DFT results

compound & symmetry & system & method & remark & A_iso(⁶³Cu) [MHz] \\
\hline
alpha-quartz SiO2 & P3221 & Ga_{Si}-Cu_{i} complex, charge +1, spin 1/2, about C1 symmetry, nucleus: Cu with 4 O at 1.85 to 2.37 Å, part of the defect and with the most spin & PBEsol on HSE06 geometries & transition-metal guests' couplings missed their lab check; much of the isotropic part may be the PAW potential's error; the orbital term is left out, and may be large & 13.2 \\